We ran PBEsol on Cu3Ag6Pd3Sn4 (Cm) and found that its E_f is -0.13 eV atom⁻¹.
When Mg2LaPd (Cmcm) is calculated with r2SCAN, the V/N is 23.8 Å³/atom.
When boron incorporated on the silicon sublattice (site 2 of 2) in ordered Ge0.8Si0.2 (Cm) (1 in 6) is calculated with r2SCAN+SOC (remark: doubtful: it includes the strain energy of another functional's geometry), the substitution energy E_sub is 0.88 eV.
When Mn2ZnO6 (P-31m) is calculated with PET-OMat-S (machine-learned potential), the VRH shear modulus G is 61.73 GPa, the E_Hill is 160.4 GPa, the elastic tensor component C11 is 262.1 GPa, the elastic tensor component C12 is 111.1 GPa, the elastic tensor component C13 is 84.29 GPa and the elastic tensor component C33 is 161.8 GPa.
We ran HSE06 on Ti4CrN5 (I4/mmm) (remark: not the ground state) and found that its computed electronic band gap is 0.00 eV.
We ran LDA on a (110) slab of Nb2MnPd (P4/mmm) (8.1 Å film) (remark: doubtful: it includes the strain energy of another functional's geometry) and found that its surface formation energy is 2.42 J m⁻².
We ran HSE06 on the (100) surface of Sr3AsBi (Pmmn) (4.8 Å film) and found that its valence band maximum below the vacuum level is 2.96 eV.
We ran HSE06 on Ba2ScAuO6 (Fm-3m) and found that its computed widest gap in the density of states around EF is 3.097 eV and its computed highest occupied to lowest unoccupied eigenvalue gap is 3.097 eV.
We ran r2SCAN+rVV10 on a (010) slab of Pt2NiCuAl6 (Cm) (8.3 Å film) and found that its electron work function is 4.82 eV.
We ran LDA on neutral antisite gallium on the molybdenum sublattice (site 3 of 3) in TiMo3Ga2C2 (P3m1) (32-atom cell) and found that its electronic density of states near the Fermi level (within about 0.4 eV) is 0.496 states/eV per atom.
We ran HSE06 on Ca6Zn5Ga (Cmmm) and found that its electronic density of states near the Fermi level (within about 0.4 eV) is 0.500 states/eV per atom.
When PdAu3Al4 (Cc) is calculated with PET-OMat-S (machine-learned potential), the Debye temperature from elastic constants is 261.6 K.